Simulation summary

1. BiInO₂Sc (I4mm): r2SCAN+rVV10 density of states within about 0.4 eV of the Fermi level 0.186 states/eV per atom
2. yttrium dialuminide (P6₃/mmc): HSEsol+SOC (remark: doubtful: the average over energy may be far from the value at the Fermi level itself, and can even change the other way) density of states within about 0.4 eV of the Fermi level 0.470 states/eV per atom
3. IrNb₆Pt (Pm3̄): hybrid DFT (HSE06) density of states within about 0.4 eV of the Fermi level 0.647 states/eV per atom
4. Al₂P (C2/m): DFT (LDA) density of states within about 0.4 eV of the Fermi level 0.396 states/eV per atom
5. Pd2AlGa (P4/mmm): r2SCAN+rVV10 density of states within about 0.4 eV of the Fermi level 0.296 states/eV per atom
6. AgC₂Cu₂LiY₄ (I4/mmm): DFT (LDA) density of states within about 0.4 eV of the Fermi level 0.758 states/eV per atom
7. Bi₄CdGe₂Mg (I4̄): DFT (LDA) density of states within about 0.4 eV of the Fermi level 0.131 states/eV per atom
8. NiPd₄ (Fmmm): optB86b-vdW+SOC density of states within about 0.4 eV of the Fermi level 1.556 states/eV per atom, largest spin moment on one atom 0.845 μB, largest orbital moment on one atom, in size 0.086 μB
9. CoRe₂Sn₃ (Cmmm): revTPSS density of states within about 0.4 eV of the Fermi level 0.922 states/eV per atom
10. SrMg5Pd2 (Immm): r2SCAN+D3(BJ) density of states within about 0.4 eV of the Fermi level 0.451 states/eV per atom
11. Al₃CNi₈ (P422): AM05 density of states within about 0.4 eV of the Fermi level 0.701 states/eV per atom
12. Ba₃Mn₂S₆ (I4/mmm): optB88-vdW density of states within about 0.4 eV of the Fermi level 0.334 states/eV per atom, spin polarisation near the Fermi level 71.28 %, largest spin moment on one atom 3.564 μB
13. AgAu₅In₂ (I4/mmm): DFT (PBEsol) density of states within about 0.4 eV of the Fermi level 0.308 states/eV per atom, highest zone-centre vibration of the computed cell 152.9 cm⁻¹
14. Ba₃GaO₅ (I4/mcm): hybrid DFT (HSE06) density of states within about 0.4 eV of the Fermi level 0.734 states/eV per atom
15. CdIrSrZn (Cm): DFT (r2SCAN) density of states within about 0.4 eV of the Fermi level 0.476 states/eV per atom, highest zone-centre vibration of the computed cell 207.3 cm⁻¹, energy of mixing from SrIrZn2 and SrIrCd2 in the R3m structure 63.03 meV/atom
16. RhTa (P4/mmm): hybrid DFT (HSE06) density of states within about 0.4 eV of the Fermi level 0.640 states/eV per atom, highest zone-centre vibration of the computed cell 226.6 cm⁻¹
17. La6SbPSe4 (C2/m): WC density of states within about 0.4 eV of the Fermi level 0.512 states/eV per atom
18. AuPdSn₄ (P4/mmm): DFT (r2SCAN) density of states within about 0.4 eV of the Fermi level 0.415 states/eV per atom
19. MgRh₄Zn₃Zr₄ (I4mm), under uniaxial strain of -0.8% in the [001] direction: HSE12s density of states within about 0.4 eV of the Fermi level 0.486 states/eV per atom, energy relative to the unstrained cell 0.367 meV/atom, uniaxial stress, positive in tension -1.002 GPa
20. FeCu3 (P4/mmm): hybrid DFT (HSE06) density of states within about 0.4 eV of the Fermi level 0.345 states/eV per atom, shear modulus (Hill average) 42.53 GPa, Young's modulus (Hill average) 113.9 GPa, elastic constant C11 146.6 GPa, elastic constant C12 106.1 GPa, elastic constant C13 103.2 GPa
21. LaYMn2Ru2P4 (C222): DFT (r2SCAN) density of states within about 0.4 eV of the Fermi level 0.548 states/eV per atom, highest zone-centre vibration of the computed cell 449.3 cm⁻¹, energy of mixing from LaMnRuP2 and YMnRuP2 in the I-4m2 structure 20.22 meV/atom
22. C₆Hf₃NbTa₂ (P3̄m1): rSCAN density of states within about 0.4 eV of the Fermi level 0.262 states/eV per atom
23. As₃CuPb₂ (Cc), (010) in-plane biaxial strain of -1.5%: HISS+SOC density of states within about 0.4 eV of the Fermi level 0.091 states/eV per atom
24. AgAuPt₂Zr₈ (I4/mmm), (100) in-plane biaxial strain of -1.6%: r2SCAN+SOC density of states within about 0.4 eV of the Fermi level 0.596 states/eV per atom